Calculated properties

Compound  Space group  Case  Functional  Remark  Enthalpy relative to the Fd-3m phase [meV/atom]
rutile TiO2  P42/mnm  at 4.5 GPa  MACE-MPA-0 (machine-learned potential)  -  -402.4
silicon dioxide (SiO2)  I41/amd  1.5 GPa  LDA (VWN)  doubtful: it includes the strain energy of another functional's geometry  -17.93